{"compound": "Bi1 La2 Pd9", "space_group": "P4/mmm", "method": "DFT (r2SCAN)", "real part of the relative permittivity at 633 nm": 10, "absorptive part ε2 of the complex permittivity for 633 nm light": 21}
{"compound": "Bi1 Ge1 Sc4 Se2", "space_group": "P2/m", "method": "DFT (r2SCAN)", "real part of the relative permittivity at 633 nm": 7.1, "absorptive part ε2 of the complex permittivity for 633 nm light": 14}
{"compound": "Ni1 Si1 V2", "space_group": "P4/mmm", "method": "DFT (r2SCAN)", "real part of the relative permittivity at 633 nm": -3.0, "absorptive part ε2 of the complex permittivity for 633 nm light": 23}
{"compound": "CsPd2Cl8", "space_group": "P2/m", "method": "r2SCAN+rVV10", "real part of the relative permittivity at 633 nm": 4.2, "absorptive part ε2 of the complex permittivity for 633 nm light": 4.3}
{"compound": "Ca3 Pd3 Pt1", "space_group": "Cmcm", "method": "DFT (r2SCAN)", "real part of the relative permittivity at 633 nm": -1.5, "absorptive part ε2 of the complex permittivity for 633 nm light": 16}
{"compound": "NbO-type tungsten mononitride", "method": "DFT (r2SCAN)", "real part of the relative permittivity at 633 nm": 13, "absorptive part ε2 of the complex permittivity for 633 nm light": 16}
{"compound": "Mg2Pd3Ga2", "space_group": "C2/m", "method": "DFT (r2SCAN)", "real part of the relative permittivity at 633 nm": -9.3, "absorptive part ε2 of the complex permittivity for 633 nm light": 14}
{"compound": "Ru5 Sc4 W1", "space_group": "P4/mmm", "method": "DFT (r2SCAN)", "real part of the relative permittivity at 633 nm": 3.8, "absorptive part ε2 of the complex permittivity for 633 nm light": 24}